First-principles data

orthorhombic NiSi (Pnma), MnP structure with b < a < c, strained uniaxially along the (100) normal, no lateral cell relaxation
functional: r2SCAN meta-GGA
length of the most stretched Ni–Ni bond at 15% tensile strain: 3.015 Å
length of the most stretched Ni–Ni bond at 18% tensile strain: 3.089 Å
length of the most stretched Ni–Ni bond at 21% tensile strain: 3.164 Å
length of the most stretched Ni–Ni bond at 24% tensile strain: 3.240 Å
length of the most stretched Ni–Ni bond at 27% tensile strain: 3.317 Å